First-principles data

Q: What does PBEsol give for Fe5Ni3Ir3Ga (C2)?
A: The formation energy from the elements is -0.09 eV atom⁻¹.

Q: What does r2SCAN+rVV10 give for CsCrP2S7 (C2)?
A: The largest single-site spin moment (m_max) is 2.833 μ_B.

Q: What does r2SCAN give for bismuth at the polonium position in ThOPo (P4/nmm) (sublattice concentration 1/8) (remark: doubtful: it includes the strain energy of another functional's geometry)?
A: The substitutional energy is 2.40 eV.

Q: What does r2SCAN give for Pd3B (P6322)?
A: The formation energy from the elements is -0.26 eV atom⁻¹.

Q: What does r2SCAN give for the (11-20) surface of Cd4Se3Te (R3m) (4.4 Å film)?
A: The surface formation energy is 0.27 J m-2.

Task: estimate the HSE03 result for Nb5Pt (P-1).
Answer: theoretical bandgap 0.00 eV

Q: What does HSE06 give for the (100) surface of BeCd3Te4 (I-42m) (15.7 Å film)?
A: The mean nearest-neighbour (NN) spacing is 2.573 Å, the z_max − z_min of the slab's atomic positions is 16.23 Å and the shortest nearest-neighbor distance is 2.376 Å.

Task: estimate the PBEsol result for a (100)-oriented surface of Nb3Ge2 (P4/mbm) (13.6 Å thick layer).
Answer: surface formation energy 2.34 J m-2

Task: estimate the r2SCAN result for Sc7Rh2Se2 (Imm2).
Answer: formation energy from the elements -1.11 eV atom⁻¹

Task: estimate the r2SCAN result for Pd2Au2Ag3 (C2/m).
Answer: formation energy from the elements -0.12 eV atom⁻¹

Task: estimate the LDA result for a (110)-oriented surface of Mg2NiAg (P4/mmm) (19.5 Å thick layer) (remark: doubtful: it includes the strain energy of another functional's geometry).
Answer: surface formation energy 1.24 J m-2

Q: What does SCAN+rVV10 give for silver at the magnesium position in BaMgBiF (P4/nmm) (sublattice concentration 1/8) (remark: doubtful: it includes the strain energy of another functional's geometry)?
A: The substitutional energy is 0.99 eV.